DFT results

Compound & Space group & Case & Functional & Remark & κ_lat at room temperature with the defects modeled as pure mass disorder [W/mK] \\
\hline
4H-SiC & P63mc & Be_Si defect, 4H polytype, hexagonal (h) Si site, charge -2, no free-carrier scattering, 1e20 defects/cm³, averaged over directions & HSE06 (partly with r2SCAN force constants) + T-matrix and Boltzmann transport & the same calculation in r2SCAN missed its lab check on dopants that give free carriers; the change in the bonds probably reaches beyond the atoms calculated & 397 \\